DFT results

1. La4AsS3(1 0 1) (I4/mmm, #139), terminated by half a layer of LaS, with LaS and LaAs beneath: r²SCAN+rVV10 outward relaxation of surface S atoms relative to the slab center 0.04 Å, outward relaxation of surface La atoms relative to the slab center -0.17 Å